First-principles data

* CH₃CH₂CH₂C adsorbate on Mo₃Si(110), Si-terminated: rev-vdW-DF2 (remark: this method missed its lab check) formation energy referenced to gas-phase CH₄ and H₂ 2.88 eV
* heavily doped SiGe (F-43m) with 1.56% substitution of Si by Sn ([Sn] = 3.7×10²⁰ cm⁻³), ordered alloy host, periodically repeated neutral impurities of -43m point symmetry, r2SCAN lattice of the dopant-free host: r²SCAN (remark: not checked against measurements) average first-shell distance around tin 2.567 Å, shift of Sn away from its nominal lattice site 0.00 Å, mean nearest-neighbour distance at the substitution site in the pristine host 2.402 Å
* a single C adatom on Mo(110): RPBE (remark: the same calculation in r2SCAN+rVV10 missed its lab check on barriers) hopping diffusion barrier E_hop along the lowest-barrier direction 1.007 eV
* gas-phase reaction Ba(iPr-fmd)2 → Ba(iPr-fmd) + iPr-fmd, iPr-fmd: N,N'-diisopropylformamidinato: a collision-limit estimate on ωB97M(2)//PBE0-D3(BJ) (remark: not checked against measurements) log10 of the upper-bound first-order rate constant (s⁻¹) in the high-pressure limit at 200 °C -23.6, log10 of the upper-bound first-order rate constant (s⁻¹) in the high-pressure limit at 300 °C -15.8, log10 of the upper-bound first-order rate constant (s⁻¹) in the high-pressure limit at 400 °C -10.2
* a-Al₂O₃ with a surface OH coverage of 7.2 per nm², reaction O-H* + MoO2Cl2 → O-MoO2Cl* + HCl at a full inhibitor layer of butyltrihydroxysilane (bound by Si(nBu)(OH)3 + OH* → SiC4H11O3* + H2O; 3.6 per nm²), surface cell area 1.11 nm²: ωB97M-V//r2SCAN+rVV10 (remark: not checked against measurements; one patch of a glass that a learned potential made; the separated products may be too high; the slab has a lower form) overall reaction energy, separated reactants to separated products -0.13 eV
* reaction Ru(Me-amd)2* → Ru(Me-amd)* + Me-amd* on Ru(0001), Me-amd: N,N'-dimethylacetamidinate: harmonic transition-state theory on RPBE//rev-vdW-DF2 log10(k1/s⁻¹), forward step, T = 200 °C 13.0, log10(k1/s⁻¹), forward step, T = 300 °C 13.1, log10(k1/s⁻¹), forward step, T = 400 °C 13.1, 300 °C reverse rate constant per site at unit coverages, log10(k/s⁻¹) 6.6
* dissociation of adsorbed Al(CH₃)₃ into adsorbed Al(CH₃)₂ and CH₃ on mixed Al/Co-terminated CoAl(110) precovered with 14.3 aluminum atoms per nm², supercell area of 0.91 nm²: harmonic transition-state theory on r2SCAN+rVV10//rev-vdW-DF2 (remark: the same calculation in rev-vdW-DF2 missed its lab check on clean surfaces' barriers; no saddle, as the path falls straight to the products; the slab's lower magnetic state isn't used; may be too fast, as any rise to the separated fragments isn't counted; DFT didn't follow the whole path) log10 of the reaction probability per gas-surface collision at 300 °C 0.0
* InGaZnO₄ in the amorphous phase, O atom (neighbours Ga at 1.86 Å (which has 4 O), Ga at 1.88 Å (4 O), In at 2.20 Å (5 O); 2.41 Å from the defect) at an O vacancy (charge +2; the missing O was bonded to 2 Ga and 1 Zn; nearest metals Ga at 1.6 Å, Zn at 1.9 Å, Zn at 2.5 Å, Ga at 2.8 Å and Zn at 3.1 Å): r2SCAN with a full core hole (remark: such values missed their lab check; a learned potential made the glass; includes a lasting rearrangement of the glass) chemical shift of the O K absorption edge onset vs. the same atom with the defect absent 1.02 eV, centre-of-gravity shift of the O K-edge absorption spectrum with respect to the same atom in the defect-free cell 0.31 eV
* Si-doped wurtzite GaN with Si on 6.25% of cation sites and charge-compensating vacancies on 2.08% of cation sites, stress-free, Ga₄₄Si₃N₄₈ SQS supercell, one configuration: r2SCAN+rVV10 (remark: not checked against measurements) stiffened longitudinal acoustic velocity along c 8.23 km s⁻¹
* aniline adsorbed on α-cristobalite SiO2(101) with 4.9 Si-CH3 per nm², molecular adsorption, coverage 0.61 nm⁻²: CCSD(T)-corrected RPA+rSE//r2SCAN+rVV10 (remark: not checked against measurements) adsorbate binding energy Eb (more negative = stronger binding) -0.47 eV
* the gas-phase dissociation GeMe3(NEtMe)⁺ → GeMe3 + NEtMe⁺ (rearranged): ωB97M-V//ωB97X-D3(BJ) (remark: not checked against measurements) dissociation energy (T = 0 K) 1.25 eV
* calcium-doped Hf₀.₅Zr₀.₅O₂ in the polar Pca2_1 phase, Ca on 6.25% of cation sites with compensating V_O on 3.12% of O sites, (111) epitaxial film, 0% biaxial strain, alloy modeled by one Hf₁₅Zr₁₅Ca₂O₆₂ SQS: DFT-LDA (remark: not checked against measurements) average low-frequency dielectric constant at constant strain 23.0, through-thickness static dielectric constant at fixed strain 23.5, average high-frequency dielectric constant ε∞ 5.18, static relative permittivity εr along the long axis a at constant strain 20.0, εb at fixed strain (static) 23.6, static relative permittivity εr along the polar c-axis at constant strain 25.3
* the gas-phase dissociation SF2Br⁺ → SFBr⁺ + F: ωB97M-V//ωB97X-D3(BJ) (remark: not checked against measurements) dissociation energy (T = 0 K) 3.58 eV
* clean (100) surface of TiN, reaction HfCp(NMe2)3 → C11H22HfN3* + H* (by C-H scission, with the H going to the surface's N; HfCp(NMe2)3 = (cyclopentadienyl)tris(dimethylamido)hafnium), surface cell area 1.16 nm²: RPBE//r2SCAN+rVV10 (remark: not checked against measurements) annealed-surface reaction energy, separated reactants to adsorbed products 2.57 eV
* aqueous cleavage of the P-O bond of PO(OH)2-OSi(OH)3 (a cluster model of phosphosilicate glass) by water (helped by H3PO4), plus 3 explicit H2O, etchant conc. 1 M, proceeding associatively: PBE0-D3(BJ)/SMD//B3LYP-D4 (remark: this method missed its lab check; the change with temperature is unreliable) log10 of the Eyring rate constant per bond (s⁻¹) at 80 °C and 1 M etchant -3.2, log10 of the Eyring rate constant per bond (s⁻¹) at 160 °C and 1 M etchant -1.9
* F_i defect in amorphous In-Ga-Zn oxide, cation ratio In:Ga:Zn = 3:1:2, charge state -1, fluoride ion, F–In bond lengths 2.09, 2.30 and 2.56 Å: r²SCAN (remark: a learned potential made the glass) highest defect-mode frequency in the harmonic, fixed-host approximation 437 cm⁻¹, Bader charge of that F -0.80 e